{"formula": "the Σ13 (510)[001] symmetric tilt grain boundary in bcc Nb", "xc": "r2SCAN", "remark": "not checked against measurements", "work of separation relative to the crystal's relaxed free surfaces [J/m²]": 3.82, "W_sep (perfect crystal, cleaved on the boundary planes) [J/m²]": 4.93}
{"formula": "the Σ25 (430)[001] symmetric tilt grain boundary in fcc Ag", "xc": "r2SCAN", "remark": "not checked against measurements; may depend on the cell's size", "work of separation relative to the crystal's relaxed free surfaces [J/m²]": 1.82}